First-principles data

We ran HSE06 hybrid DFT on tetragonal K2TiOF4 in P4mm and found that its ε(0) is 8.